Computed values

Task: estimate the r2SCAN result for Nb3Ni2Si3 (space group No. 63).
Answer: density 7.18 g cm⁻³, energy above the convex hull of competing phases 13 meV atom⁻¹, cohesion energy 6.07 eV atom⁻¹ and total density of states (TDOS) at EF 0.47 per eV per atom

Task: estimate the r2SCAN+rVV10 result for BiSeO2 (space group No. 2).
Answer: density 7.36 g cm⁻³, energy above the convex hull of competing phases 28 meV atom⁻¹ and cohesion energy 3.78 eV atom⁻¹

Task: estimate the r2SCAN result for Cu5Si2 (space group No. 12).
Answer: density 7.39 g cm⁻³, energy above the convex hull of competing phases 27 meV atom⁻¹, cohesion energy 4.16 eV atom⁻¹ and total density of states (TDOS) at EF 0.27 per eV per atom

Q: What does r2SCAN+rVV10 give for Al2SnAs2 (space group R3m)?
A: The density is 4.29 g cm⁻³, the energy above the convex hull of competing phases is 112 meV atom⁻¹, the cohesion energy is 3.79 eV atom⁻¹ and the total density of states (TDOS) at EF is 0.10 per eV per atom.

Task: estimate the r2SCAN result for Ga5C4 (space group P2/m).
Answer: density 4.74 g cm⁻³, energy above the convex hull of competing phases 79 meV atom⁻¹, cohesion energy 4.88 eV atom⁻¹ and total density of states (TDOS) at EF 0.16 per eV per atom

Task: estimate the r2SCAN+rVV10 result for La2Te3 (space group No. 62).
Answer: density 6.42 g cm⁻³ and cohesion energy 5.08 eV atom⁻¹
Measurements on La2Te3 (I-43d) find a cohesive energy of 4.76 eV per atom (heats of formation). Measurements on La2Te3 (Th3P4-defect structure, I-43d) find a density of 6.6 g/cm³.

Q: What does r2SCAN+rVV10 give for CoGeNS2 (space group No. 194)?
A: The density is 5.09 g cm⁻³, the energy above the convex hull of competing phases is 149 meV atom⁻¹ and the cohesion energy is 4.26 eV atom⁻¹.

Task: estimate the r2SCAN result for Cr2GaGe (space group No. 4).
Answer: density 6.85 g cm⁻³, energy above the convex hull of competing phases 83 meV atom⁻¹, cohesion energy 3.42 eV atom⁻¹ and total density of states (TDOS) at EF 0.30 per eV per atom

Q: What does r2SCAN give for Ca4TiO5 (space group No. 166)?
A: The density is 3.71 g cm⁻³, the energy above the convex hull of competing phases is 92 meV atom⁻¹ and the cohesion energy is 5.77 eV atom⁻¹.

Task: estimate the r2SCAN result for Li2TcI6 (space group P-31m).
Answer: density 4.99 g cm⁻³ and cohesion energy 2.55 eV atom⁻¹

Q: What does r2SCAN give for HfGe3 (space group Pmma)?
A: The density is 8.67 g cm⁻³, the energy above the convex hull of competing phases is 34 meV atom⁻¹, the cohesion energy is 4.83 eV atom⁻¹ and the total density of states (TDOS) at EF is 0.21 per eV per atom.

Task: estimate the r2SCAN result for LaZrO2 (space group No. 164).
Answer: density 6.50 g cm⁻³, energy above the convex hull of competing phases 297 meV atom⁻¹, cohesion energy 6.58 eV atom⁻¹ and total density of states (TDOS) at EF 0.18 per eV per atom